[PET-OMAD-S (machine-learned potential)] WMoSi2 in P-3m1, (10-10) surface, 10.7 Å film: surface energy = 2.3 J/m²
[DFT-PBE] In4NP3 in R3m, (11-20) face, film thickness 8.1 Å: surface energy = 0.5 J/m²
[optB86b-vdW] TiPtSi2 in Pmc21, (010) face, film thickness 19.9 Å (remark: doubtful: it includes the strain energy of another functional's geometry): surface energy = 1.8 J/m²
[PET-MAD-S 1.6 (machine-learned potential)] GaAlAs2 in Pmn21, (110) face, film thickness 10.8 Å: surface energy = 1.2 J/m²
[DFT-PBE] B1 ZrN, (001) face, film thickness 20.5 Å (remark: doubtful: it includes the strain energy of another functional's geometry): surface energy = 1.3 J/m²
[PBEsol+D3(BJ)] β-HgS in F-43m, (110) surface, 16.6 Å film (remark: doubtful: it includes the strain energy of another functional's geometry): surface energy = 0.5 J/m²
[SevenNet-l3i5 (machine-learned potential)] Mo6C5 in C2/m, (110) face, film thickness 8.8 Å: surface energy = 2.2 J/m²
[DFT-PBE] NaCu4Sb2 in R-3m, (11-20) surface, 8.6 Å film: surface energy = 0.6 J/m²